ωB97M-V/SMD//B3LYP-D4 gives the transition state in the aqueous oxidation of the Ge-H bond of GeH(SiH3)2-H (a cluster model of SiGe) by H2O2 with NH3 (3 further explicit waters, etchant at 1 mol/L, its parts already together, one-step oxidation; at this point: Ge-O forms, H-O forms, Ge-H breaks, O-O breaks and H transfer) (remark: probably too high, as this functional overestimates saddles with a long O-O bond) a Ge–H(leaving group) Wiberg bond index of 0.65, an intrinsic atomic orbital partial charge on the central germanium atom of 0.07 e, a leaving-hydrogen IAO charge of 0.07 e and a Ge-O WBO (bond being formed) of 0.17.
ωB97M-V/SMD//B3LYP-D4 gives the first transition state in the aqueous oxidation of the Ge-H bond of Ge(GeH3)(OH)2-H (a cluster model of germanium) by H2O2 (3 further explicit waters, etchant at 1 mol/L, multistep oxidation; at this point: Ge-O forms and 2 H transfers) a Ge–H(leaving group) Wiberg bond index of 0.89, an intrinsic atomic orbital partial charge on the central germanium atom of 1.00 e, a leaving-hydrogen IAO charge of -0.12 e and a Ge-O WBO (bond being formed) of 0.36.